Calculated properties

HISS gives the As vacancy in zinc blende aluminium arsenide (spin-polarized, total moment 0 μB at charge state +3 and 1 μB at charge state +2) (remark: one charge is never the lowest (negative U)) a mass-weighted displacement ΔQ between the charge states (+3/+2) of 3.40 amu^½ Å and a largest displacement of an atom between the charge states (+3/+2) of 0.31 Å.

a mean-field microkinetic model on r2SCAN+rVV10//rev-vdW-DF2 (worse than guessing on published processes) predicts that thermal ALD of Rh films on a Rh(211) substrate by alternating pulses of (EtCp)Rh(CHD) and H2O (doses: 10 Pa for 2 s then 100 Pa for 10 s, with 5 s purges, chd: 1,3-cyclohexadiene) (remark: this model missed its lab check; every site acts as a step edge in the model; the precursor already loosens a ligand as it lands; the model has no sink for the precursor's carbon, so any that stays limits growth; the slab's lower magnetic state isn't used; self-limited growth) has a net Rh growth per cycle (300 °C) of 1.9 atoms/nm² and a net Rh growth per cycle (400 °C) of 2.0 atoms/nm².

non-spin-polarized r2SCAN+rVV10//rev-vdW-DF2 gives SiI2(CH3)2(ads) → SiI(CH3)2(ads) + I(ads) on the Cu(111) surface (remark: the same calculation in rev-vdW-DF2 missed its lab check; these minima needn't be the lowest) a forward barrier from the local minimum just before the transition state of 0.414 eV and a reverse barrier from the local minimum just after the transition state of 2.011 eV.

PBEsol on HSE06 geometries gives Br on O's site in monoclinic HfO2 (P21/c) (charge +2, spin 1/2, on the O site with 3 Hf at a mean 2.08 Å, about C1 symmetry, nucleus: Br with 2 O at 2.34 to 2.55 Å and 4 Hf at 2.52 to 3.00 Å, part of the defect, 2.34 Å from the atom with the most spin) (remark: this charge is never the stable one; the isotropic part lacks core polarization) an isotropic ⁷⁹Br hyperfine coupling a of 102 MHz and an axial ⁷⁹Br hyperfine coupling b (A∥ = a + 2b) of 301 MHz.